compound  symmetry  case  method  result
trigonal SnSSe  P3m1  biaxially strained by -2.4% in the (0001) plane  rev-vdW-DF2  strain energy E_s 11.93 meV atom⁻¹; average in-plane stress (tensile positive) -3.316 GPa
trigonal Zn2SSe  P3m1  +2.4% equibiaxial strain in (0001), other strain components zero  PET-OMAD-S (machine-learned potential)  strain energy E_s 11.55 meV atom⁻¹; average in-plane stress (tensile positive) 3.530 GPa
WSe2  -  nanosheet, in-plane uniaxial ε = +6%, ⊥ shortest lattice translation, other dimensions kept constant  PBEsol  strain energy E_s 42.65 meV atom⁻¹; σ_2D (uniaxial, tensile positive) 6.889 N/m
trigonal HfKCsF6  P3m1  biaxially strained by +1.2% in the (0001) plane  PBEsol  strain energy E_s 0.287 meV atom⁻¹; average in-plane stress (tensile positive) 0.548 GPa
tetragonal TiZr2SiO8  I-4m2  biaxially strained by -2% in the (001) plane  rigid-ion Morse (force field)  strain energy E_s 15.49 meV atom⁻¹; average in-plane stress (tensile positive) -11.01 GPa
monoclinic Ga3ScO6  Cm  biaxially strained by +2.4% in the (001) plane  PET-OMat-S (machine-learned potential)  strain energy E_s -6.037 meV atom⁻¹; average in-plane stress (tensile positive) -0.091 GPa
RuIrO4  P21/c  -4.5% biaxial strain in the (001) plane, other dimensions held  MACE-MPA-0 (machine-learned potential)  strain energy E_s 88.21 meV atom⁻¹; average in-plane stress (tensile positive) -34.43 GPa
wurtzite AlN  P63mc  +0.75% biaxial strain in the (0001) plane  PBE+D3(BJ)  strain energy E_s 1.639 meV atom⁻¹; average in-plane stress (tensile positive) 3.328 GPa
Ag5Zn8  I-43m  -3% uniaxial strain along [111]  CHGNet 0.3.0 (machine-learned potential)  strain energy E_s 2.256 meV atom⁻¹; σ_uniaxial (tensile > 0) -1.538 GPa
tetragonal TiZrCaSrO6  I-4  -1% uniaxial strain parallel to [100]  rigid-ion Morse (force field)  strain energy E_s 0.823 meV atom⁻¹; σ_uniaxial (tensile > 0) -2.082 GPa
tetragonal ZrPbO3  P4mm  biaxially strained by -0.75% in the (001) plane  MACE-MPA-0 (machine-learned potential)  strain energy E_s 0.834 meV atom⁻¹; average in-plane stress (tensile positive) -1.127 GPa
cubic Fe3Mn  Pm-3m  biaxially strained by +0.5% in the (001) plane  MEAM (force field)  strain energy E_s 0.198 meV atom⁻¹; average in-plane stress (tensile positive) 0.515 GPa